Computed values

PET-OMat-S (machine-learned potential) run on MnCoAs [Pmm2], (100) surface, 5.3 Å film finished: E_surf = 1.14 J/m²
PET-OMat-S (machine-learned potential) run on NiRu [P4/mmm], (1 1 0) surface plane, 7.2 Å thick film finished: E_surf = 2.46 J/m²
GGA-PBE run on InGaPSb [P3m1], (11-20) surface, 4.2 Å film (remark: doubtful: it includes the strain energy of another functional's geometry) finished: E_surf = 0.21 J/m²
GGA-PBEsol run on beta-PtI2 [P21/c], (0 1 0) surface plane, 12.8 Å thick film finished: E_surf = 0.45 J/m²
MACE-MPA-0 (machine-learned potential) run on α-quartz SiO2 [P3221], (0001) surface plane, 5.4 Å thick film finished: E_surf = 2.20 J/m²; vs measured: SiO2 (quartz, P3121): mean surface energy 0.78 J/m² (powder)
PET-OMAD-S (machine-learned potential) run on LiAsSe2 [Cc], (0 1 0) surface plane, 10.8 Å thick film finished: E_surf = 0.16 J/m²
GGA-PBE run on TiMoSi2 [Pmn21], (100) surface, 7.9 Å film (remark: doubtful: it includes the strain energy of another functional's geometry) finished: E_surf = 2.00 J/m²
MACE-MPA-0 (machine-learned potential) run on sinoite (Si2N2O), (1 1 0) surface plane, 4.7 Å thick film finished: E_surf = 1.73 J/m²
PET-OMat-S (machine-learned potential) run on ZrMoCN [P3m1], (11-20) surface plane, 7.5 Å thick film finished: E_surf = 2.25 J/m²
PET-MAD-S 1.6 (machine-learned potential) run on Si9C [R3m], (11-20) surface, 5.5 Å film finished: E_surf = 1.27 J/m²
SevenNet-l3i5 (machine-learned potential) run on Pt2Ni2GeSi [P3m1], (11-20) surface plane, 5.9 Å thick film finished: E_surf = 1.42 J/m²
GGA-PBE run on SnSiO4 [Cmmm], (0 1 0) surface plane, 9.8 Å thick film finished: E_surf = 1.13 J/m²